{"formula": "bare alpha-Al₂O₃ (0001)", "case": "Cl atom (in Cl4Mo; bonded to Mo, and to Al of the surface; Cl-Mo 2.55 Å, Cl-surface Al 2.23 Å) of the adsorbed product of the step MoCl5 → MoCl4* + Cl*, adsorption density 0.73 nm⁻²", "xc": "PBEsol ΔSCF on r2SCAN+rVV10 geometries", "remark": "not checked against measurements; the product may have lower forms", "Cl 2p3/2 XPS chemical shift referenced to the Cl atom bonded to H in the free HCl molecule [eV]": -2.74}
{"formula": "bare Ru(0001)", "case": "reaction toluidine → C7H8N* + H* (by C-H scission; toluidine = p-toluidine), 1.01 nm² cell", "xc": "r2SCAN+rVV10", "remark": "this method missed its lab check on barriers", "activation barrier from the adsorbed state [eV]": 0.85, "ETS relative to the separated reactants [eV]": -2.76}
{"formula": "TiCl₄ on fluorinated anatase TiO₂(101) (5.2 terminal and 5.2 bridging F per nm²)", "case": "non-dissociative adsorption, θ = 0.86 nm⁻²", "xc": "r2SCAN+rVV10", "surface distortion energy [eV]": 0.00, "distortion energy of the adsorbate, E_dist,ads [eV]": 0.00, "ΔE_int of the deformed adsorbate and slab [eV]": -0.39, "change in nonlocal dispersion energy on adsorption [eV]": -0.29, "ΔZPVE upon adsorption [eV]": 0.01, "highest harmonic wavenumber of the adsorbate [1/cm]": 506}
{"formula": "hydrogenated amorphous silicon carbonitride (SiCN:H) with 21% H (modelled as Si46N32C26H28)", "case": "one Kr atom, at one cell's bottleneck, in a ring of 9 Si, 4 C and 5 N atoms, centred 1.28 Å from the nearest atom of the undisturbed glass, closest contact Kr to H 2.17 Å, at the transition state", "xc": "r2SCAN+rVV10", "remark": "the glass is a bond-switching model", "maximum guest harmonic frequency in the frozen-host approximation [1/cm]": 200, "2nd highest guest harmonic frequency in the frozen-host approximation [1/cm]": 150}
{"formula": "the aqueous cleavage of the Si-N bond of Si(NH2)2(OH)-NHSiH3 (a cluster model of silicon nitride) by HF with acetic acid", "case": "3 further explicit waters, etchant at 1 mol/L, its parts already together, associative path", "xc": "ωB97M-V/C-PCM//B3LYP-D4", "remark": "this method missed its lab check; probably overstates the barrier, as another protonated group would leave first; a lower path may exist; ωB97M-V's Si-N barriers are far below those from measured etch rates", "largest free energy barrier at 25 °C measured from the reactants or any preceding on- or off-pathway minimum [kJ/mol]": 75.4, "base-10 logarithm of the per-bond Eyring rate in s⁻¹ at 25 °C and a pre-associated etchant concentration of 1 mol L⁻¹": -0.4}
{"formula": "gas-phase dissociative ionization e⁻ + GaF3(NCMe) → GaF2(NCMe) + F⁺ + 2 e⁻", "case": "NCMe: acetonitrile", "xc": "ωB97M-V//ωB97X-D3(BJ)", "remark": "not checked against measurements", "thermochemical threshold at 0 K [eV]": 23.02}
{"formula": "zinc-blende AlSb", "case": "zirconium substitutional on aluminum (ZrAl)", "xc": "DD-RSH-CAM", "remark": "this method missed its lab check on levels", "zero-phonon line (ZPL) for electron capture at q = +1 [eV]": 0.96, "Franck–Condon relaxation energy on electron trapping by the +1 charge state [eV]": 0.08, "emission peak energy for radiative electron capture in charge state +1 [eV]": 0.88, "emission linewidth at 300 K for electron capture by the +1 charge state [eV]": 0.15}
{"formula": "Al(iPr-amd)(CH3)2 adsorbed on Al/Ni-terminated NiAl(110)", "case": "iPr-amd: N,N'-diisopropylacetamidinate", "xc": "detailed balance with unit sticking on r2SCAN+rVV10//rev-vdW-DF2", "remark": "the same calculation in rev-vdW-DF2 missed its lab check on binding energies", "log10 of the thermal desorption rate constant k_des in s⁻¹ at 200 °C": 9.7, "log10 of the thermal desorption rate constant k_des in s⁻¹ at 300 °C": 11.2, "log10 of the thermal desorption rate constant k_des in s⁻¹ at 400 °C": 12.2}
{"formula": "Cu₂O(100) surface bearing 5.6 bridging OH groups per nm², representing the native oxide of copper", "case": "reaction Hf(NMe2)4 → Hf(NMe2)3* + NMe2* (Hf(NMe2)4 = tetrakis(dimethylamido)hafnium) at a full inhibitor layer of bis(dimethylamino)dimethylsilane (bound by SiMe2(NMe2)2 + H* → SiC4H12N* + C2H7N; 1.4 per nm²), less one molecule per cell,, 10 Pa gas pressure, 1.43 nm² cell", "xc": "transition-state theory on r2SCAN+rVV10", "remark": "not checked against measurements; from a constrained structure, not a true saddle; in the adsorbed product the ligand only bridges to the surface; the product can fall back, so it assumes a further step that takes 1 s; with estimated vibrations", "log10(r_net / s⁻¹) per site at 150 °C, competing reactions neglected": -1.6, "log10(r_net / s⁻¹) per site at 250 °C, competing reactions neglected": -4.8, "log10(r_net / s⁻¹) per site at 350 °C, competing reactions neglected": -7.0}
{"formula": "CH₂NCH_ads → CH₂NC_ads + H_ads on silicon-terminated NiSi₂(111)", "xc": "optB88-vdW//rev-vdW-DF2", "remark": "not checked against measurements; the surface itself rearranges", "energy of reaction with all species adsorbed separately [eV]": 0.42}
{"formula": "InGaZnO₄", "sg": "P2/m", "case": "manganese substitutional on gallium (MnGa), Ga and Zn ordered in rows, charge +2, spin 1, about Cs symmetry, nucleus: In with 6 O at 2.15 to 2.34 Å, 3.61 Å from the atom with the most spin", "xc": "PBEsol on HSE06 geometries", "remark": "the isotropic part lacks core polarization", "indium-115 isotropic HFC constant [MHz]": 11.4, "¹¹⁵In anisotropic HF coupling A_aniso (A∥ = A_iso + 2A_aniso) [MHz]": 1.77}
{"formula": "silanol-terminated SiO₂ (α-cristobalite, (101) face) with 4.9 single ≡Si–OH sites per nm²", "case": "adsorbed product of the step O-H* + Hf(MeCp)2Me(OMe) → O-Hf(MeCp)Me(OMe)* + MeCpH, adsorption density 0.61 nm⁻²", "xc": "r2SCAN on r2SCAN+rVV10 geometries", "remark": "the product may have lower forms", "adsorbate-induced vacuum level shift relative to the adsorbate-free surface [eV]": -0.50}